[revPBE] ordered Sn₁.₅Ge₁.₅N₄ (P6̄) (remark: doubtful: it includes the strain energy of another functional's geometry): formation energy = 0.36 eV per atom